{"compound": "C6H6BFO2", "space_group": "P21/c", "method": "r2SCAN+rVV10", "nearest-neighbour H–O distance [angstrom]": 0.97, "nearest-neighbour C–H distance [angstrom]": 1.08, "nearest-neighbour C–F distance [angstrom]": 1.36, "nearest-neighbour B–O distance [angstrom]": 1.37, "C–C nearest-neighbor distance [angstrom]": 1.38}
{"compound": "C6H4CuN4O2", "space_group": "P21/c", "method": "r2SCAN+rVV10", "nearest-neighbour C–H distance [angstrom]": 1.08, "N–N nearest-neighbor distance [angstrom]": 1.15, "nearest-neighbour C–O distance [angstrom]": 1.24, "nearest-neighbour C–N distance [angstrom]": 1.34, "C–C nearest-neighbor distance [angstrom]": 1.38, "nearest-neighbour Cu–O distance [angstrom]": 1.95}
{"compound": "trigonal RbNaPb2As2", "space_group": "P3m1, No. 156", "method": "r2SCAN+rVV10", "nearest-neighbour Pb–As distance [angstrom]": 2.81, "nearest-neighbour Na–As distance [angstrom]": 2.98, "nearest-neighbour Rb–As distance [angstrom]": 3.33}
{"compound": "orthorhombic manganese aluminum germanide", "space_group": "Pnma, No. 62", "method": "r²SCAN", "nearest-neighbour Mn–Ge distance [angstrom]": 2.62, "nearest-neighbour Al–Ge distance [angstrom]": 2.63}
{"compound": "ZrCu4Al2", "space_group": "P21/m", "method": "r²SCAN", "Cu–Cu nearest-neighbor distance [angstrom]": 2.43, "nearest-neighbour Cu–Al distance [angstrom]": 2.45, "nearest-neighbour Zr–Cu distance [angstrom]": 2.75}
{"compound": "orthorhombic La2PtCu5", "space_group": "Cmcm, No. 63", "method": "r²SCAN", "Cu–Cu nearest-neighbor distance [angstrom]": 2.38, "nearest-neighbour Pt–Cu distance [angstrom]": 2.60, "nearest-neighbour La–Cu distance [angstrom]": 2.98, "nearest-neighbour La–Pt distance [angstrom]": 3.04}
{"compound": "tetragonal Tl4InSbCl12", "space_group": "P4/mmm, No. 123", "method": "r2SCAN+rVV10", "nearest-neighbour Sb–Cl distance [angstrom]": 2.39, "nearest-neighbour In–Cl distance [angstrom]": 2.50, "nearest-neighbour Tl–Cl distance [angstrom]": 3.29}
{"compound": "Mg(SH)I", "space_group": "P63mc", "method": "r2SCAN+rVV10", "nearest-neighbour H–S distance [angstrom]": 1.35, "nearest-neighbour Mg–S distance [angstrom]": 2.57, "nearest-neighbour Mg–I distance [angstrom]": 2.98}
{"compound": "orthorhombic ruthenium tetraboride", "space_group": "Pmmn, No. 59", "method": "r²SCAN", "B–B nearest-neighbor distance [angstrom]": 1.65, "nearest-neighbour Ru–B distance [angstrom]": 2.17}
{"compound": "RbTmSiSe4", "space_group": "P21/m", "method": "r2SCAN+rVV10", "nearest-neighbour Si–Se distance [angstrom]": 2.24, "nearest-neighbour Tm–Se distance [angstrom]": 2.81, "nearest-neighbour Rb–Se distance [angstrom]": 3.31}
{"compound": "tetragonal Ba2AgInO4", "space_group": "P4/mmm, No. 123", "method": "r²SCAN", "nearest-neighbour Ag–O distance [angstrom]": 2.02, "nearest-neighbour In–O distance [angstrom]": 2.08, "nearest-neighbour Ba–O distance [angstrom]": 2.81}
{"compound": "Ba2Ag7In", "space_group": "P-4m2", "method": "r²SCAN", "Ag–Ag nearest-neighbor distance [angstrom]": 2.74, "nearest-neighbour Ag–In distance [angstrom]": 2.81, "nearest-neighbour Ba–Ag distance [angstrom]": 3.56}
{"compound": "monoclinic Tm5Ir2", "space_group": "C2/c, No. 15", "method": "r²SCAN", "nearest-neighbour Tm–Ir distance [angstrom]": 2.70}
{"compound": "tetragonal MgIr4B4", "space_group": "P42/n, No. 86", "method": "r²SCAN", "B–B nearest-neighbor distance [angstrom]": 1.83, "nearest-neighbour Ir–B distance [angstrom]": 2.10, "nearest-neighbour Mg–B distance [angstrom]": 2.52}
{"compound": "monoclinic Ag2PbOsCl8", "space_group": "P2/m, No. 10", "method": "r2SCAN+rVV10", "nearest-neighbour Os–Cl distance [angstrom]": 2.31, "nearest-neighbour Ag–Cl distance [angstrom]": 2.63, "nearest-neighbour Pb–Cl distance [angstrom]": 2.87}
{"compound": "tetragonal Rb2KAsO4", "space_group": "I-42m, No. 121", "method": "r²SCAN", "nearest-neighbour As–O distance [angstrom]": 1.70, "nearest-neighbour Rb–O distance [angstrom]": 2.75, "nearest-neighbour K–O distance [angstrom]": 2.86}